DFT results

formula  case  functional  remark  result
glassy InGaZnO₄  Zn atom (bonded to 4 O; 3.98 Å from the defect) at an O vacancy holding one H (charge +1; as H on metal; the missing O was bonded to 1 In, 1 Ga and 1 Zn; nearest metals Zn at 2.0 Å, Ga at 2.0 Å, In at 2.5 Å, Ga at 2.7 Å and Ga at 3.1 Å)  r²SCAN  such values missed their lab check; a learned potential made the glass  C_Q(⁶⁷Zn) 19.9 MHz; quadrupolar asymmetry parameter η_Q 0.41
Ge(100)-(2×1), with one Cl on each dimer atom  etch step (*Ge)2(*GeCl)GeCl + Br2(g) → (*Ge)2GeBrCl + *GeBrCl (Br2 breaking the Ge-Ge dimer bond), 1.28 nm² cell  transition-state theory on HSE06-D3(BJ)//r²SCAN+rVV10 with a ωB97M-V cluster correction  r2SCAN+rVV10 missed its lab check on barriers; a lower path may exist  base-10 logarithm of the reaction rate in s⁻¹ per unoccupied site, starting from the gaseous reactant at 1 Torr and 25 °C -5.4; base-10 logarithm of the reaction rate in s⁻¹ per unoccupied site, starting from the gaseous reactant at 1 Torr and 250 °C -2.2; base-10 logarithm of the reaction rate in s⁻¹ per unoccupied site, starting from the gaseous reactant at 1 Torr and 600 °C -0.4; log₁₀ of the surface reaction rate constant k (s⁻¹) from the adsorbed state at 25 °C 1.7; log₁₀ of the surface reaction rate constant k (s⁻¹) from the adsorbed state at 250 °C 6.1
amorphous HfO₂ with a surface OH density of 6.7 nm⁻²  C atom (bonded to 3 H and N; one of 6 alike) of intact adsorbed HfCp(NMe2)3, coverage 0.84 per nm²  HSE06 ΔSCF on r²SCAN+rVV10 geometries  not checked against measurements; one small patch, and a learned potential made the glass; at best metastable, as a reacted form is lower; a bond of the surface opens  BE(C 1s) − BE(C 1s of C bound to 3 H and one N in gas-phase HfCp(NMe2)3) -0.69 eV
C₂H₂ adsorbate on the clean (110) surface of molybdenum  coverage 0.89 per nm², intact  vdW-DF2  -  shortest bond from adsorbate C to surface Mo 2.21 angstrom
gas-phase reaction SiH3(NMe2) + H2O → SiH2(NMe2)(OH) + H2  -  PBE0-D3(BJ)  -  reaction enthalpy at 298 K -88.7 kJ/mol; reaction entropy ΔS_r (298 K, 1 bar) -28 J/(mol K)
amorphous SiO2 with 4.1 Si-CH3 per nm²  etch step (*O)3Si(CH3) + HCl(g) → (*O)3SiCl + CH4(g) (HCl replacing CH3), at the Si that starts bonded to O at 1.62, O at 1.64, O at 1.67 and C at 1.85 Å, whose 1.85 Å bond breaks, 1.45 nm² cell  RPBE//r²SCAN+rVV10  not checked against measurements; may include the release of crowding strain; one patch of a glass that a learned potential made; one site of one small amorphous model  overall reaction energy (isolated reactants to isolated products) -1.00 eV; energy of the adsorbed products relative to the separated reactants -0.93 eV; desorption energy of the gas-phase product -0.07 eV
interstitial H near the interface of Al2SiO5 on GaN(0001)  5.1 Å into the GaN from interface 2, the N face, (000-1), of GaN against Al2SiO5, bonded to 1 Ga + 1 N at charge +1, bonded to 3 Ga at charge -1, Fermi level at the VBM of GaN, against H2 molecules  r²SCAN  one site in one model; not checked against measurements  E_f (q = +1) -0.06 eV; E_f (q = 0) 2.91 eV; E_f (q = -1) 4.28 eV
clean Ru(0001)  reaction [C6H15O3Si]* + Hf(NEtMe)4 → NEtMe* + [C6H15O3Si]Hf(NEtMe)3* (Hf(NEtMe)4 = tetrakis(ethylmethylamido)hafnium) at a full inhibitor layer of trimethoxy(propyl)silane (bound by Si(nPr)(OMe)3 → SiC6H15O3* + ½ H2; 1.9 per nm²), 1.57 nm² cell, gas at 10 Pa  transition-state theory on optB88-vdW//r²SCAN+rVV10  not checked against measurements; with estimated vibrations  base-10 logarithm of the unimolecular rate constant from the adsorbed state in s⁻¹ at 250 °C -15.8